First-principles data

HSE06 run on anorpiment (As2S3) (P-1) finished: calculated least direct gap = 2.89 eV [measured: As2S3 (phase not stated): smallest direct gap = 2.9 eV (single crystal, optical absorption and reflectivity)]
r2SCAN run on TmCoSi2 (001) (Cmcm), no spin finished: surface energy = 1.61 J/m²
r2SCAN run on Sr3Ag11 (Immm) finished: density = 7.58 g/cm³, energy above competing phases = 22 meV/atom, cohesive energy = 2.83 eV/atom, states at Fermi level = 0.30 per eV per atom
r2SCAN run on Pr4Mg5Ge6 (Cmc21) finished: density = 5.18 g/cm³, energy above competing phases = -19 meV/atom, states at Fermi level = 0.09 per eV per atom